DFT results

- orthorhombic Al3MoZr2 (space group No. 63): r2SCAN ΔEf -0.48 eV/atom
- cubic SnZn6O8 (space group No. 225): r2SCAN ΔEf -1.54 eV/atom
- trigonal Nb2SnPbS4 (space group No. 156): r2SCAN ΔEf -0.97 eV/atom
- monoclinic Ga3BN4 (space group No. 9): HSE06 ΔEf -0.54 eV/atom
- tetragonal TaZrN (space group No. 123): r2SCAN ΔEf -1.29 eV/atom
- tetragonal La2AsO2 (space group No. 136), without spin polarization: r2SCAN ΔEf -2.94 eV/atom
- orthorhombic ThBa2Sb2O (space group No. 71): r2SCAN+rVV10 ΔEf -1.80 eV/atom
- trigonal AuPtPd (space group No. 164): r2SCAN ΔEf -0.02 eV/atom